Computed values

Q: What does hybrid DFT (HSE06) give for O vacancy with 2 added H atoms near the monoclinic HfO2(001)/amorphous SiO2 interface (0.5 Å from interface 2, on the monoclinic HfO2 side) (remark: one site in one model; includes a wider rearrangement of the stack; the passivant doesn't stay bonded at the defect; a nearby site is lower; a lower state of another sort isn't counted; not checked against measurements)?
A: The binding energy (positive if bound) relative to 2 separate atoms of interstitial H 3.2 Å into the amorphous SiO2 (Fermi level at the VBM of monoclinic HfO2) is -1.66 eV.